1. KCo(SO4)2 (space group #2): r2SCAN+U shifted to the HSE06 gap static index of refraction (electronic only) 1.79, high-frequency relative permittivity 3.20, refractive index n (λ = 589 nm) 1.92, zero-frequency electronic birefringence Δn(0) 0.200, birefringence Δn at 589 nm 0.328, optical absorption edge at 1 μm⁻¹ (direct transitions only) 2.74 eV
2. LaTiSbO6 (space group #33): r2SCAN shifted to the HSE06 gap static index of refraction (electronic only) 2.08, high-frequency relative permittivity 4.33, refractive index n (λ = 589 nm) 2.13, zero-frequency electronic birefringence Δn(0) 0.079, birefringence Δn at 589 nm 0.091, reciprocal dispersive power 28
3. Cs2RbCrCl6 (space group #225): r2SCAN+U+rVV10 shifted to the HSE06 gap static index of refraction (electronic only) 1.70, high-frequency relative permittivity 2.89, refractive index n (λ = 589 nm) 1.73, reciprocal dispersive power 33, optical absorption edge at 1 μm⁻¹ (direct transitions only) 4.53 eV, calculated absorption edge offset above Eg 0.13 eV
4. SrSn(PO4)2 (space group #15): r2SCAN shifted to the HSE06 gap static index of refraction (electronic only) 1.64, high-frequency relative permittivity 2.70, refractive index n (λ = 589 nm) 1.66, zero-frequency electronic birefringence Δn(0) 0.034, birefringence Δn at 589 nm 0.036, reciprocal dispersive power 69
5. GdMg2MnH8 (space group #164): r2SCAN shifted to the HSE06 gap static index of refraction (electronic only) 2.40, high-frequency relative permittivity 5.76, refractive index n (λ = 589 nm) 2.60, zero-frequency electronic birefringence Δn(0) 0.215, birefringence Δn at 589 nm 0.293, optical absorption edge at 1 μm⁻¹ (direct transitions only) 2.49 eV
6. uranyl difluoride (space group #166): r2SCAN shifted to the HSE06 gap+SOC static index of refraction (electronic only) 1.68, high-frequency relative permittivity 2.82, refractive index n (λ = 589 nm) 1.70, zero-frequency electronic birefringence Δn(0) 0.299, birefringence Δn at 589 nm 0.306, reciprocal dispersive power 58
7. Tl2MnFeCl6 (space group #12): r2SCAN+U+rVV10 shifted to the HSE06 gap static index of refraction (electronic only) 2.00, high-frequency relative permittivity 3.99, refractive index n (λ = 589 nm) 2.05, zero-frequency electronic birefringence Δn(0) 0.019, birefringence Δn at 589 nm 0.023, reciprocal dispersive power 27
8. Ba2ScAlS5 (space group #36): r2SCAN+rVV10 shifted to the HSE06 gap static index of refraction (electronic only) 2.26, high-frequency relative permittivity 5.12, refractive index n (λ = 589 nm) 2.37, zero-frequency electronic birefringence Δn(0) 0.050, birefringence Δn at 589 nm 0.062, reciprocal dispersive power 16
9. Bi2Te2Se (space group #11): r2SCAN+rVV10 shifted to the HSE06 gap static index of refraction (electronic only) 4.75, high-frequency relative permittivity 22.6, refractive index n (λ = 589 nm) 4.59, zero-frequency electronic birefringence Δn(0) 1.238, birefringence Δn at 589 nm 1.621, optical absorption edge at 1 μm⁻¹ (direct transitions only) 1.02 eV
10. EuHCl (space group P4/nmm): r2SCAN shifted to the HSE06 gap static index of refraction (electronic only) 2.02, high-frequency relative permittivity 4.09, refractive index n (λ = 589 nm) 2.16, zero-frequency electronic birefringence Δn(0) 0.053, birefringence Δn at 589 nm 0.115, optical absorption edge at 1 μm⁻¹ (direct transitions only) 2.35 eV
11. Ga(NH3)3F3 (space group P21/c): r2SCAN+rVV10 shifted to the HSE06 gap static index of refraction (electronic only) 1.50, high-frequency relative permittivity 2.26, refractive index n (λ = 589 nm) 1.51, zero-frequency electronic birefringence Δn(0) 0.010, birefringence Δn at 589 nm 0.010, reciprocal dispersive power 87
12. Np3CmO8 (space group #166): r2SCAN shifted to the HSE06 gap static index of refraction (electronic only) 2.68, high-frequency relative permittivity 7.20, refractive index n (λ = 589 nm) 1.90, zero-frequency electronic birefringence Δn(0) 0.364, birefringence Δn at 589 nm 1.428, optical absorption edge at 1 μm⁻¹ (direct transitions only) 1.69 eV